First-principles data

Q: What does PBEsol give for PbHfSrBaO6 in Pmmm (remark: doubtful: the cell and its end members may not have kept one structure)?
A: The alloy formation enthalpy from the P4/mmm parent compounds Ba2HfPbO6 and Sr2HfPbO6 is 0.996 meV/atom.